Simulation summary

linear response in r²SCAN run on Ti4SiN3 [P63/mmc] finished: electron-phonon coupling λ = 0.64
HSE06 run on gallium dichloride [Pnna, No. 52] finished: computed band gap = 5.3 eV